Computed values

crystal, space group, theory, mean bond length between the V site and its 4 nearest neighbours [angstrom]
monoclinic HfO₆VW, #3, GGA-PBEsol, 1.807